First-principles data

The (001) surface of ReSTe (F-43m) (5.0 Å film) was studied in PBE, where its vacuum work function equals 4.73 eV.
Within PBE, rhombohedral IrCo(11-20) (R-3m) (slab thickness = 6.7 Å) (remark: not the ground state) is found to have a vacuum work function of 4.63 eV.
monoclinic NbVAs4(010) (Cm) (slab thickness = 10.1 Å) was studied in WC, where its vacuum work function equals 4.44 eV.
Measurements on the (001) surface of Ag (Fm-3m) find a work function of 4.64 eV (fcc, single crystal, (001) face). Within PBE, cubic Ag(001) (Fm-3m) (slab thickness = 10.1 Å) is found to have a vacuum work function of 4.21 eV.
Within r2SCAN+rVV10, tetragonal Ti2NbN3(001) (I4/mmm) (slab thickness = 12.8 Å) is found to have a vacuum work function of 3.18 eV.
NiAs-type SnCu(10-10) (P6_3/mmc) (slab thickness = 10.6 Å) was studied in LDA, where its vacuum work function equals 4.61 eV.
Within LDA, a 2D sheet of monoclinic HfSnSe4 (C2/m) (2-layer-thick film) is found to have a vacuum work function of 6.06 eV.
A 2D sheet of monoclinic HfTaS2Te2 (P2/m) (1 layer thick) was studied in r2SCAN+D3(BJ), where its vacuum work function equals 4.64 eV.